Crystal; Space group; System; Method; Remark; Result
HN(CH3)2 adsorbed on Si-terminated IrSi(011) (axes b < a < c); -; -; RPBE//rev-vdW-DF2; the same calculation in rev-vdW-DF2 missed its lab check; "adsorption energy (negative if bound) -0.90 eV; formation energy (against CH4(g), NH3(g) and H2(g)) 1.29 eV"
the reactant complex of the gas-phase protolysis TiCl4 + N2H4 → Ti(NH2NH)Cl3 + HCl; -; singlet; ωB97M-V//ωB97X-D3(BJ); not checked against measurements; enthalpy at 298 K relative to the separated reactants -74.7 kJ/mol
the gas-phase ion-pair formation e⁻ + BMe2(OMe) → BMe(OMe)⁺ + CH3⁻ + e⁻; -; -; ωB97M-V//ωB97X-D3(BJ); not checked against measurements; thermochemical threshold energy at 0 K 9.96 eV
diamond cubic elemental silicon; Fd-3m; interstitial Hf atom (Hf(i)), charge 0, spin 1, about C3v symmetry, nucleus: Si with 4 Si at 2.31 to 2.46 Å and 1 Hf at 2.52 Å, 2.52 Å from the atom with the most spin, mean of 3 alike; PBEsol on HSE06 geometries; "the ground state is unsure; sensitive to the k-mesh"; net spin on the atom (in its Voronoi cell) 0.050 electrons
NbRhP; Pnma; r2SCAN structure, axes b < a < c; LAK; -; ballistic conductance per area (across the (111) plane) 0.477 ×10¹⁵ S/m²
amorphous SiO2 surface with OH at an areal density of 4.1 nm⁻²; -; "Al atom (in C6H20AlN3; bonded to 3 N, and to O of the surface) of reacted Al(NMe2)3 (turned into C6H20AlN3 (with H2 from the slab, on O)), adsorbed at a surface density of 0.69 × 10¹⁴ per cm²"; r²SCAN ΔSCF on r²SCAN+rVV10 geometries; "its lab check passed, but had no case like this; one small patch, and a learned potential made the glass; the surface is metastable, as it has a lower form; its calibration, in a metal, may not carry over; other products may be lower"; core-level Al 2p3/2 binding energy (from the vacuum level of the adsorbate-free surface, calibrated to one measured line) 79.90 eV
T-phase (P4mm) BaTiO3 (001) layer between two grounded Fe (001) contacts; -; 17 cation planes thick, ending in TiO2, bcc Fe strained to fit the film, abrupt single-domain model, planes counted from the interface that the polarization points away from; r²SCAN+rVV10; not checked against measurements; "out-of-plane polar cation-anion offset in cation plane 1 0.15 Å; out-of-plane polar cation-anion offset in cation plane 2 0.10 Å; out-of-plane polar cation-anion offset in cation plane 3 0.13 Å; out-of-plane polar cation-anion offset in cation plane 4 0.11 Å; out-of-plane polar cation-anion offset in cation plane 5 0.13 Å; out-of-plane polar cation-anion offset in cation plane 6 0.11 Å"
the reaction SiClCH3* → CH3* + SiCl* on Ni(111); -; -; optB88-vdW//rev-vdW-DF2; the same calculation in rev-vdW-DF2 missed its lab check; activation barrier from the adsorbed reactant 0.85 eV